At the optB88-vdW//r2SCAN+rVV10 level, the reaction O-H* + MoF6 → O-MoF5* + HF on TiN(111), with a full layer of O in the places of the next N, and H on one O in three (0.93 nm² cell) (remark: not checked against measurements) shows a ΔEr for forming the adsorbed products from the non-interacting reactants of -0.97 eV, an overall reaction energy, separated reactants to separated products of -0.94 eV and a byproduct desorption energy, E_des of 0.03 eV.